crystal & symmetry & case & theory & remark & result \\
\hline
gas-phase dissociative electron attachment e⁻ + TeCl(OMe) → TeCl⁻ + OCH3 & - & - & PBE0-D3(BJ)//ωB97X-D3(BJ) & not checked against measurements & thermochemical onset at 0 K -0.19 eV \\
Si27C18O45H54 model of organosilicate glass (SiCOH) with a methyl-to-silicon ratio of 2:3 & - & reaction Si-CH3 + H2 → Si-H + CH4 of one molecule with one Si-CH3 bond, single site chosen for a low-energy transition state: bond length 1.84 Å, Si under attack with 3 O and 1 C neighbors, departing C with 3 H and 1 Si neighbors and angles to the bond of 110°, 111° and 112° & r2SCAN on r2SCAN+rVV10 geometries & not checked against measurements; the glass is a bond-switching model & energy of the unreacted molecule adjacent to the bond vs. the isolated molecule and guest-free glass -0.03 eV \\
β-silicon nitride & P6_3/m, No. 176 & Si interstitial (Si(i)), charge -1, spin 1/2, about Cs symmetry, nucleus: N with 3 Si at 1.70 to 1.83 Å, 2.85 Å from the atom with the most spin, mean of 2 alike & PBEsol on HSE06 geometries & - & isotropic ¹⁴N hfcc 5.51 MHz; ¹⁴N dipolar HFCC A_dip (A∥ = A_iso + 2A_dip) 2.27 MHz; ¹⁴N nuclear quadrupole coupling constant -1.96 MHz; Voronoi spin population of the atom 0.049 electrons \\
polar orthorhombic ZrO2 (space group Pca2_1) with 12.5% of the cations replaced by Y and 6.25% by Mo & - & cell and ions relaxed to zero stress, single Zr26Y4Mo2O64 SQS cell & r2SCAN+rVV10 & - & average effective coordination number of Y 6.7; mean bond length at Y sites 2.267 Å; average effective coordination number of Zr 6.6; mean bond length at Zr sites 2.142 Å; average effective coordination number of Mo 5.0; mean bond length at Mo sites 1.896 Å \\
an extra Li atom in amorphous SrTiO3 & - & charge +1, Fermi level at mid-gap, mean over cells' lowest sites & DD-PBE0 on r2SCAN geometries & not checked against measurements; a learned potential made the glass & solution energy with a gas-phase Li atom as reference -4.16 eV \\
isolated slab with 6 metal-atom layers built from bulk P21/c Hf0.5Zr0.5O2 in the (010) orientation & - & alternating Hf and Zr planes, 1 HF adsorbed per 27 Å² cell on each surface & r2SCAN+rVV10 & not checked against measurements & mean cation Bader charge QB in cation layer 1 from the surface, averaged over the upper and lower faces 2.67 e; mean cation Bader charge QB in cation layer 2 from the surface, averaged over the upper and lower faces 2.66 e; mean cation Bader charge QB in cation layer 3 from the surface, averaged over the upper and lower faces 2.66 e \\
hydroxylated (-111)-oriented monoclinic HfO2 surface with 2.3 × 10¹⁴ terminal and 2.3 × 10¹⁴ bridging OH per cm² & - & band of the O-H stretch of hydrogen-bonded OH bonded to two Hf (one mode per cell) at the reacting site before the step OH* + aniline → NHPh* + H2O, slab model with a cell area of 1.3 nm² & DFT-PBEsol & not checked against measurements & per-cell infrared absorption intensity for light polarized normal to the surface 47 km/mol \\
amorphous mixed oxide of indium, gallium and zinc in the atomic proportions 1:1:4 & - & O atom (bonded to 1 In, 1 Ga and 2 Zn; 2.85 Å from the defect) (the lower in coupling of 2 such) at an O vacancy (charge 0; the missing O was bonded to 1 Ga and 2 Zn; nearest metals Ga at 1.5 Å, Zn at 1.7 Å, Zn at 1.7 Å, Zn at 3.4 Å and Zn at 3.4 Å) & LAK on r2SCAN geometries & such values missed their lab check; a learned potential made the glass & C_Q (e²qQ/h) of ¹⁷O 1.54 MHz \\
amorphous In-Ga-Zn oxide (In:Ga:Zn = 1:4:1) & - & In atom (bonded to 6 O; 3.38 Å from the defect) at interstitial H (charge -1; as H on metal; nearest metals Ga at 1.6 Å, Ga at 2.2 Å, Ga at 3.2 Å, Ga at 3.3 Å and In at 3.4 Å) & LAK on r2SCAN geometries & such values missed their lab check, which had only other elements; a learned potential made the glass; usually not the lowest form at this charge; includes a lasting rearrangement of the glass & C_Q (e²qQ/h) of ¹¹⁵In -338 MHz \\
MgO (magnesium oxide) & - & H interstitial (H(i)) & DD-RSH-CAM & - & nearest-neighbour H–O distance, charge state +1 0.95 Å; nearest-neighbour H–Mg distance, charge state -1 1.77 Å \\
H interstitial near the amorphous HfO2/amorphous In3GaZn2O8 interface & - & on the a-HfO2 side, 6.2 Å from interface 2, bonds: 1 O at charge +1, 3 Hf at charge -1 & DFT-r2SCAN & one site in one model; one charge is only metastable; the same calculation in HSE06 missed its lab check & (+1/-1) charge transition level above the VBM of amorphous In3GaZn2O8 2.97 eV \\
180° domain wall on the (21-30) plane in wurtzite CdSe & - & kinked IDB*, kink spacing 2½ cells, migrating by kink motion, +3% biaxial strain perpendicular to the polar axis & HSE06 on r2SCAN+rVV10 geometries & not checked against measurements & domain wall formation energy (DWE) 76.1 mJ/m²; activation energy per unit area for moving the entire domain wall one step 47.7 mJ/m² \\
hydroxylated α-cristobalite SiO2(101) (4.9 OH/nm², single silanols) & - & etch step (*NH)SiF3 + HF(g) + H2O(g) → *NH2 + H2O(g) + SiF4(g) (HF breaking the last Si-N back bond, with H2O as the proton's relay), lateral cell size: 1.63 nm² & r2SCAN+rVV10 & - & zero-point vibrational energy (ZPVE) correction to the barrier height from the adsorbed state -0.05 eV; zero-point vibrational energy (ZPVE) contribution to the transition state energy relative to isolated reactants 0.14 eV; vibrational zero-point term in the energy of co-adsorption of both unreacted molecules 0.19 eV; ZPE correction to the reaction energy (separated reactants → separated products) 0.09 eV \\
boron-doped wurtzite AlN (8.33% of cation sites) with dopants only in alternate basal planes & - & relaxed lattice, Al44B4N48 simulation cell, single ferroelectric domain & r2SCAN+rVV10 & not checked against measurements & piezoelectric stress coefficient e33 1.46 C m⁻²; piezoelectric stress coefficient e31 -0.55 C m⁻²; piezoelectric stress coefficient e15 -0.19 C m⁻²; piezoelectric stress constant e31,f of a clamped thin film -0.96 C m⁻² \\
a-InGaZnO4 & - & O atom (neighbours Ga at 1.85 Å (which has 3 O), Zn at 1.92 Å (5 O), In at 2.14 Å (5 O), Zn at 2.16 Å (4 O); 2.58 Å from the defect) at an O vacancy (charge +1; the missing O was bonded to 1 In, 1 Ga and 2 Zn; nearest metals Ga at 1.8 Å, Zn at 2.1 Å, Zn at 2.1 Å, In at 2.7 Å and In at 3.2 Å) & DFT-r2SCAN & a learned potential made the glass; this form is never the stable one in HSE06 & s-projected atomic spin population (PAW sphere) 0.005 electrons; atomic p spin population (PAW sphere) 0.043 electrons \\
gaseous AlH(NH2)2 & - & name: diamidohydridoaluminium & ωB97M-V//ωB97X-D3(BJ) & - & IE_v 9.46 eV \\